First-principles data

gaseous InF3(CO) (name: carbonyltrifluoroindium) was studied in ωB97M-V//ωB97X-D3(BJ), where its change in the anion's energy on relaxing from the neutral's geometry (the anion is in loosely held pieces) equals -1.57 eV.
Within ωB97M-V//ωB97X-D3(BJ), gaseous NbCl5(SMe2) (name: pentachloro(dimethyl sulfide)niobium) is found to have a change in the anion's energy on relaxing from the neutral's geometry of -0.41 eV.